DFT results

crystal & case & theory & remark & mean length of the stretching bonds [Å] \\
\hline
clean Ru(0001) & band of the C-C stretch of CH bonded to two C, Pt and Ru (mixed with the bend of CH bonded to two C, Pt and Ru; C-C stretch of C bonded to three C and Pt; the higher in wavenumber of 2 such; one mode per cell) at the reacting site after the step Pt(MeCp)Me3 → C9H15Pt* + H* (Pt(MeCp)Me3 dissociates at a C-H bond of the ring's methyl), 1.0 nm² cell & rev-vdW-DF2 & the product may have lower forms & 1.479 \\